DFT results

With r2SCAN ΔSCF, we obtain for N on Si's site next to Pt on Si's site in diamond cubic Si (Fd-3m) (charge +1, atom: Si with 1 N at 1.90 Å and 3 Si at 2.38 to 2.42 Å, 1.9 Å from the defect) (remark: such values missed their lab check; one k-point can split like atoms by about 0.3 eV; the frozen core may make Si's shifts 10 to 20% too large) a Si 2p core-level shift relative to the perfect crystal of 1.27 eV, a Si 2p BE shift due to initial-state effects, relative to the perfect lattice of 1.23 eV and a ΔE_B(Si 2p) due to final-state effects (vs. the pristine host) of 0.04 eV.

Calculations on a Si atom (bonded to 1 H at 1.68 Å and 4 Si at 2.35 to 2.51 Å; bonded to the added H; 7.8 Å into the Si from the interface) at interstitial H (charge -1; 8.8 Å into the Si from the interface) in a stack of SiO2 on Si(001) under 1.5% biaxial tension with HSE06 ΔSCF (remark: atoms' shifts narrowly missed their lab check; one small model of the interface; the frozen core made Si's shifts 12% too large in test molecules) yield a defect-induced shift in the Si 2p binding energy of the same atom of -0.46 eV.